Computed values

formula	symmetry	system	method	remark	enthalpy of formation [eV atom⁻¹]
Mg2Zn2SSeTe2	No. 99	-	MACE-MPA-0 (machine-learned potential)	doubtful: it includes the strain energy of another functional's geometry	-0.67
FeNi2ReO6	No. 146	-	PBE+U	-	-1.55
AuAgSb	No. 129	-	DFT (LDA)	doubtful: it includes the strain energy of another functional's geometry	0.03
Rb5PF2	No. 123	-	PBE+D3(BJ)	-	-1.38
ordered In0.5Ga0.5As	No. 156	-	PET-OMAD-S (machine-learned potential)	-	-0.22
RuNi2AgAl4	No. 123	-	revTPSS	doubtful: it includes the strain energy of another functional's geometry	-0.47
TiVO4	No. 44	-	DFT-PBE	-	-2.67
ordered SnS0.5Se0.5	No. 166	R-3m atomic arrangement with 12% mixed pairs	PET-OMAD-S (machine-learned potential)	-	-0.45